{"formula": "monoclinic scandium aluminum nitride (Sc3Al2N5)", "sg": "#12", "case": "(1 0 0) surface, film thickness 4.4 Å", "xc": "DFT-PBEsol", "surface energy per unit area [J m-2]": 3.35}
{"formula": "orthorhombic rhodium iridium oxide (RhIrO4)", "sg": "#65", "case": "(1 0 0) surface, film thickness 6.4 Å", "xc": "DFT-PBE", "surface energy per unit area [J m-2]": 1.51}